First-principles data

With RPBE, we obtain for C-doped Σ7 (321)[-111] symmetric tilt grain boundary in fcc Cu (solute coverage of one atom per 0.96 nm²) (remark: the same calculation in r2SCAN missed its lab check) a solute trapping energy at the most stable trap site relative to an interstitial site in bulk Cu, negative if trapped of -0.46 eV.